## scandium gallium nitride (Sc$_3$GaN$_4$) (Pmmm), Si replacing N (Si$_\text{N}$) (site 4 of 5), 6.25% Si
HSE06 results
theoretical gap between the highest occupied and lowest unoccupied levels: 0.000 eV

## magnesium manganese silicide (MgMnSi) (P4/nmm), (100) face, 5.7 Å film
PBEsol+DMFT results
maximum PM-phase persistent d-shell moment: 2.823 μB
instantaneous d-shell moment (maximum over sites): 3.116 μB

## LiLuPdGe (F-43m), Zr substituting for Lu, 1 in 8
r2SCAN results
theoretical widest DOS gap near the Fermi level E$_F$: 0.543 eV
theoretical gap between the highest occupied and lowest unoccupied levels: 0.000 eV

## CaTl2O4 (Cmcm), neutral Ca vacancy, 42-atom cell, from the pure elements
PBEsol results
formation energy E$_f$: 8.8 eV

## Ba2IrZn6 (P-3m1)
OFR2 results
remark: doubtful: it includes the strain energy of another functional's geometry
ΔH$_f$: -0.2 eV per atom

## (110) orthorhombic barium vanadium sulfide surface, 23.0 Å film
AM05 results
remark: doubtful: it includes the strain energy of another functional's geometry
surface energy γ: 0.3 J/m^2

## Mg-Al-Sn compound Mg$_4$AlSn (P4/mmm)
PET-MAD-S 1.6 (machine-learned potential) results
ΔH$_f$: 0.0 eV per atom

## Fe4IrAl5 (P4/mmm), (110) surface, 4.1 Å film
PBEsol+DMFT results
theoretical E$_g$: 0.0 eV

## CsPdCl3 (Ibam)
HSE06 results
theoretical min. direct gap: 3.210 eV

## yttrium fluoroselenide (YSeF) (P6$_3$/mmc), (11$\bar{2}$0) face, 3.9 Å film
HSE06 results
mean NN distance: 2.420 Å
slab thickness between the outermost nuclei: 2.658 Å
shortest interatomic distance: 2.172 Å

## Cr-Pd-Ag-Au compound Cr$_2$Pd$_2$Ag$_3$Au (Fmmm)
r2SCAN results
avg. distance from Ag to its 12 NNs: 2.840 Å

## In5Ga3Te3Se5 (P1), neutral Se vacancy (site 1 of 5), 32-atom cell, from the pure elements
PET-MAD-S 1.6+D3(BJ) (machine-learned potential) results
formation energy E$_f$: 2.8 eV